Calculated properties

1. hydroxylated (001) face of monoclinic-phase HfO2 bearing 7.6 bridging OH groups per square nanometer, C atom (in C7H12HfNO; bonded to 3 H and N; one of 2 alike) of the adsorbed product of the step O-Hf(C5H5)(NMe2)2* + H2O → O-Hf(C5H5)(NMe2)(OH)* + HNMe2 (earlier: HfCp(NMe2)3 binds at O-H and loses NMe2 as HNMe2), surface coverage 0.95 nm⁻²: HSE06 ΔSCF on r²SCAN+rVV10 geometries (remark: not checked against measurements; the product may have lower forms) core-level C 1s binding-energy shift (relative to C bonded to 3 H and N in gaseous HfCp(NMe2)3) -0.33 eV
2. silanol-terminated SiO2 (α-cristobalite, (101) face) with 4.9 single ≡Si–OH sites per nm², C atom (in a molecule with no bond to the surface; bonded to H, 2 C and Zr; one of 5 alike) of intact adsorbed ZrCp(NMe2)3, surface coverage 0.61 nm⁻²: PBEsol ΔSCF on r²SCAN+rVV10 geometries (remark: not checked against measurements; at best metastable, as a reacted form is lower) core-level C 1s binding-energy shift (relative to C bonded to H, 2 C and Zr in gaseous ZrCp(NMe2)3) 0.39 eV